Calculated properties

crystal & symmetry & case & experimental value & method & result \\
\hline
platinum & - & - & a = 3.92 Å (cubic), density 21450 kg/m³ (cubic, 293 K) & PBEsol & lattice parameter along the a axis 3.919 angstrom; mass density 21.52 g/cm^3; nearest-neighbor distance averaged over all atoms 2.771 angstrom \\
TaW3 & Pm-3n & +2% biaxial strain in the (110) plane & - & LDA & average volume per atom 16.4 A^3/atom \\